Computed values

| compound | symmetry | system | method | result |
|---|---|---|---|---|
| Cu2NiMn3O8 | R-3m | (0001) surface, ending in half a plane of Ni over Cu, from the bulk band edges | r2SCAN | E_vac − E_VBM 4.00 eV |
| (001)-oriented monoclinic Y₂GeO₅ surface | C2/c | top layer Y, then O | r2SCAN | surface energy per unit area 1.31 J/m² |